Simulation summary

compound & symmetry & method & result \\
\hline
Mg$_2$O$_7$S$_2$ & P-1 & DFT-r2SCAN & electron effective mass m$_n$* (density of states) 1.9 mₑ; effective density of states in the conduction band at 300 K 6.4e+19 cm^-3; energy difference between the first and second conduction bands 0.56 eV; hole effective mass 10 mₑ; m*$_{DOS}$,h 10 mₑ; effective density of states for holes at T = 300 K 8.4e+20 cm^-3 \\
iridium(IV) fluoride (IrF$_4$) & Fdd2 & DFT-r2SCAN & electron effective mass m$_n$* (density of states) 8.2 mₑ; effective density of states in the conduction band at 300 K 5.9e+20 cm^-3; ΔE to next CB (same spin) 0.00 eV; separation between the spin-up and spin-down conduction band minima 1.67 eV; hole effective mass 8.6 mₑ; m*$_{DOS}$,h 12 mₑ \\
BrCl$_3$Rb$_4$ & Cmmm & r2SCAN+rVV10 & electron effective mass m$_n$* (density of states) 0.41 mₑ; effective density of states in the conduction band at 300 K 6.7e+18 cm^-3; energy difference between the first and second conduction bands 0.97 eV; hole effective mass 5.0 mₑ; m*$_{DOS}$,h 6.0 mₑ; effective density of states for holes at T = 300 K 3.7e+20 cm^-3 \\
Sr2InVO6 & Fm-3m & DFT-r2SCAN & electron effective mass m$_n$* (density of states) 5.9 mₑ; effective density of states in the conduction band at 300 K 3.6e+20 cm^-3; energy difference between the first and second conduction bands 0.30 eV; hole effective mass 2.0 mₑ; m*$_{DOS}$,h 5.6 mₑ; effective density of states for holes at T = 300 K 3.3e+20 cm^-3 \\
LiNa$_3$NiO$_6$Ru & C2 & r2SCAN+U & electron effective mass m$_n$* (density of states) 22 mₑ; effective density of states in the conduction band at 300 K 2.6e+21 cm^-3; ΔE to next CB (same spin) 0.47 eV; hole effective mass 8.7 mₑ; m*$_{DOS}$,h 11 mₑ; effective density of states for holes at T = 300 K 9.3e+20 cm^-3 \\
barium carbonate (BaCO$_3$) & R3m & DFT-r2SCAN & electron effective mass m$_n$* (density of states) 1.7 mₑ; effective density of states in the conduction band at 300 K 5.4e+19 cm^-3; energy difference between the first and second conduction bands 0.40 eV; hole effective mass 2.8 mₑ; m*$_{DOS}$,h 3.3 mₑ; effective density of states for holes at T = 300 K 1.5e+20 cm^-3 \\
Li5V(PO4)2F2 & P21/c & r2SCAN+U & electron effective mass m$_n$* (density of states) 19 mₑ; effective density of states in the conduction band at 300 K 2.1e+21 cm^-3; ΔE to next CB (same spin) 0.00 eV; separation between the spin-up and spin-down conduction band minima 0.02 eV; m*$_{DOS}$,h 16 mₑ; effective density of states for holes at T = 300 K 1.6e+21 cm^-3 \\
Cs$_2$NdTbTe$_4$ & P-3m1 & r2SCAN+rVV10 & electron effective mass m$_n$* (density of states) 1.2 mₑ; effective density of states in the conduction band at 300 K 3.5e+19 cm^-3; energy difference between the first and second conduction bands 0.22 eV; hole effective mass 0.68 mₑ; m*$_{DOS}$,h 2.3 mₑ; effective density of states for holes at T = 300 K 8.6e+19 cm^-3 \\
CrCsF$_6$Ga & Imma & r2SCAN+U & electron effective mass m$_n$* (density of states) 0.57 mₑ; effective density of states in the conduction band at 300 K 1.1e+19 cm^-3; ΔE to next CB (same spin) 0.84 eV; separation between the spin-up and spin-down conduction band minima 0.59 eV; hole effective mass 9.9 mₑ; m*$_{DOS}$,h 6.1 mₑ \\
potassium orthogermanate (K$_4$GeO$_4$) & P-1 & DFT-r2SCAN & electron effective mass m$_n$* (density of states) 0.46 mₑ; effective density of states in the conduction band at 300 K 7.9e+18 cm^-3; energy difference between the first and second conduction bands 1.58 eV; hole effective mass 10 mₑ; m*$_{DOS}$,h 8.0 mₑ; effective density of states for holes at T = 300 K 5.7e+20 cm^-3 \\
Li$_5$PaS$_5$ & C2/m & DFT-r2SCAN & electron effective mass m$_n$* (density of states) 12 mₑ; effective density of states in the conduction band at 300 K 1e+21 cm^-3; energy difference between the first and second conduction bands 0.00 eV; hole effective mass 1.1 mₑ; m*$_{DOS}$,h 4.4 mₑ; effective density of states for holes at T = 300 K 2.3e+20 cm^-3 \\
Li4Sm3TbTe8 & R-3m & r2SCAN+rVV10 & electron effective mass m$_n$* (density of states) 0.83 mₑ; effective density of states in the conduction band at 300 K 1.9e+19 cm^-3; energy difference between the first and second conduction bands 0.01 eV; hole effective mass 0.54 mₑ; m*$_{DOS}$,h 1.2 mₑ; effective density of states for holes at T = 300 K 3.1e+19 cm^-3 \\
Ca$_2$GaSbSe$_5$ & Cmc2$_1$ & r2SCAN+rVV10 & electron effective mass m$_n$* (density of states) 0.28 mₑ; effective density of states in the conduction band at 300 K 3.7e+18 cm^-3; energy difference between the first and second conduction bands 0.45 eV; hole effective mass 0.49 mₑ; m*$_{DOS}$,h 0.75 mₑ; effective density of states for holes at T = 300 K 1.6e+19 cm^-3 \\
K4Sm3BiS8 & R-3m & r2SCAN+rVV10 & electron effective mass m$_n$* (density of states) 1.1 mₑ; effective density of states in the conduction band at 300 K 2.9e+19 cm^-3; energy difference between the first and second conduction bands 0.00 eV; hole effective mass 1.9 mₑ; m*$_{DOS}$,h 7.5 mₑ; effective density of states for holes at T = 300 K 5.1e+20 cm^-3 \\
C$_{10}$H$_6$N$_4$O$_4$S$_2$ & P2$_1$/c & r2SCAN+rVV10 & electron effective mass m$_n$* (density of states) 2.6 mₑ; effective density of states in the conduction band at 300 K 1.1e+20 cm^-3; energy difference between the first and second conduction bands 0.00 eV; hole effective mass 1.9 mₑ; m*$_{DOS}$,h 3.3 mₑ; effective density of states for holes at T = 300 K 1.5e+20 cm^-3 \\
Ba$_2$O$_5$Rh & Pnma & DFT-r2SCAN & electron effective mass m$_n$* (density of states) 11 mₑ; effective density of states in the conduction band at 300 K 9.4e+20 cm^-3; ΔE to next CB (same spin) 0.00 eV; hole effective mass 9.3 mₑ; m*$_{DOS}$,h 8.9 mₑ; effective density of states for holes at T = 300 K 6.7e+20 cm^-3 \\
C16H14Ag2CuN6 & C2/c & r2SCAN+rVV10 & electron effective mass m$_n$* (density of states) 11 mₑ; effective density of states in the conduction band at 300 K 8.8e+20 cm^-3; ΔE to next CB (same spin) 0.00 eV; separation between the spin-up and spin-down conduction band minima 1.63 eV; hole effective mass 1.1 mₑ; m*$_{DOS}$,h 3.7 mₑ \\
Th3As4 & I-43d & r2SCAN+rVV10 & electron effective mass m$_n$* (density of states) 0.52 mₑ; effective density of states in the conduction band at 300 K 9.5e+18 cm^-3; energy difference between the first and second conduction bands 0.00 eV; hole effective mass 0.74 mₑ; m*$_{DOS}$,h 6.0 mₑ; effective density of states for holes at T = 300 K 3.7e+20 cm^-3 \\
C$_{10}$H$_{12}$IN$_3$O$_6$S & P2$_1$/m & r2SCAN+rVV10 & electron effective mass m$_n$* (density of states) 16 mₑ; effective density of states in the conduction band at 300 K 1.6e+21 cm^-3; energy difference between the first and second conduction bands 0.00 eV; hole effective mass 4.4 mₑ; m*$_{DOS}$,h 4.8 mₑ; effective density of states for holes at T = 300 K 2.6e+20 cm^-3 \\
HoErO2Se & P21/m & DFT-r2SCAN & electron effective mass m$_n$* (density of states) 1.3 mₑ; effective density of states in the conduction band at 300 K 3.7e+19 cm^-3; energy difference between the first and second conduction bands 0.00 eV; hole effective mass 0.83 mₑ; m*$_{DOS}$,h 2.6 mₑ; effective density of states for holes at T = 300 K 1e+20 cm^-3 \\
Ba$_2$O$_6$PuU & I4/m & r2SCAN+U & electron effective mass m$_n$* (density of states) 1.4 mₑ; effective density of states in the conduction band at 300 K 4.3e+19 cm^-3; ΔE to next CB (same spin) 0.00 eV; separation between the spin-up and spin-down conduction band minima 0.66 eV; m*$_{DOS}$,h 32 mₑ; effective density of states for holes at T = 300 K 4.5e+21 cm^-3 \\
BiNi$_2$SbSc$_2$ & Pm & DFT-r2SCAN & electron effective mass m$_n$* (density of states) 2.7 mₑ; effective density of states in the conduction band at 300 K 1.1e+20 cm^-3; energy difference between the first and second conduction bands 0.00 eV; hole effective mass 0.41 mₑ; m*$_{DOS}$,h 1.2 mₑ; effective density of states for holes at T = 300 K 3.1e+19 cm^-3 \\
Au$_2$BiNa$_4$Sb & Amm2 & r2SCAN+rVV10 & electron effective mass m$_n$* (density of states) 0.58 mₑ; effective density of states in the conduction band at 300 K 1.1e+19 cm^-3; energy difference between the first and second conduction bands 0.14 eV; hole effective mass 0.30 mₑ; m*$_{DOS}$,h 1.3 mₑ; effective density of states for holes at T = 300 K 3.7e+19 cm^-3 \\
NpO$_6$Pu & P-1 & r2SCAN+rVV10 & electron effective mass m$_n$* (density of states) 9.5 mₑ; effective density of states in the conduction band at 300 K 7.4e+20 cm^-3; ΔE to next CB (same spin) 0.29 eV; hole effective mass 10 mₑ; m*$_{DOS}$,h 11 mₑ; effective density of states for holes at T = 300 K 8.5e+20 cm^-3 \\
MoO$_6$Sc$_2$ & P4$_2$/mnm & DFT-r2SCAN & electron effective mass m$_n$* (density of states) 5.0 mₑ; effective density of states in the conduction band at 300 K 2.8e+20 cm^-3; energy difference between the first and second conduction bands 0.03 eV; hole effective mass 2.2 mₑ; m*$_{DOS}$,h 2.2 mₑ; effective density of states for holes at T = 300 K 8.1e+19 cm^-3 \\
CaPdIO6 & P-31c & DFT-r2SCAN & electron effective mass m$_n$* (density of states) 9.7 mₑ; effective density of states in the conduction band at 300 K 7.6e+20 cm^-3; ΔE to next CB (same spin) 0.00 eV; hole effective mass 44 mₑ; m*$_{DOS}$,h 19 mₑ; effective density of states for holes at T = 300 K 2.1e+21 cm^-3 \\
BaBi$_2$CaMg & Cmc2$_1$ & r2SCAN+rVV10 & electron effective mass m$_n$* (density of states) 0.41 mₑ; effective density of states in the conduction band at 300 K 6.7e+18 cm^-3; energy difference between the first and second conduction bands 1.11 eV; hole effective mass 0.24 mₑ; m*$_{DOS}$,h 0.34 mₑ; effective density of states for holes at T = 300 K 5e+18 cm^-3 \\
BeGdKSe$_3$ & Cmcm & r2SCAN+rVV10 & electron effective mass m$_n$* (density of states) 0.82 mₑ; effective density of states in the conduction band at 300 K 1.9e+19 cm^-3; ΔE to next CB (same spin) 0.11 eV; hole effective mass 0.77 mₑ; m*$_{DOS}$,h 2.0 mₑ; effective density of states for holes at T = 300 K 6.9e+19 cm^-3 \\
C$_{12}$H$_{13}$BrO$_2$ & C2 & r2SCAN+rVV10 & electron effective mass m$_n$* (density of states) 3.4 mₑ; effective density of states in the conduction band at 300 K 1.6e+20 cm^-3; energy difference between the first and second conduction bands 0.20 eV; m*$_{DOS}$,h 20 mₑ; effective density of states for holes at T = 300 K 2.2e+21 cm^-3; valence-band separation E$_{v1}$ − E$_{v2}$ 0.00 eV \\
Bi3CuS5 & C2/m & DFT-r2SCAN & electron effective mass m$_n$* (density of states) 0.43 mₑ; effective density of states in the conduction band at 300 K 7.2e+18 cm^-3; energy difference between the first and second conduction bands 0.23 eV; hole effective mass 0.95 mₑ; m*$_{DOS}$,h 1.2 mₑ; effective density of states for holes at T = 300 K 3.4e+19 cm^-3 \\
Ba$_2$IrPaS$_6$ & Fm-3m & DFT-r2SCAN & electron effective mass m$_n$* (density of states) 8.0 mₑ; effective density of states in the conduction band at 300 K 5.7e+20 cm^-3; energy difference between the first and second conduction bands 0.00 eV; hole effective mass 1.1 mₑ; m*$_{DOS}$,h 5.4 mₑ; effective density of states for holes at T = 300 K 3.2e+20 cm^-3 \\
AgF$_3$K$_2$ & Immm & DFT-r2SCAN & electron effective mass m$_n$* (density of states) 0.59 mₑ; effective density of states in the conduction band at 300 K 1.1e+19 cm^-3; energy difference between the first and second conduction bands 4.13 eV; hole effective mass 2.8 mₑ; m*$_{DOS}$,h 9.9 mₑ; effective density of states for holes at T = 300 K 7.9e+20 cm^-3 \\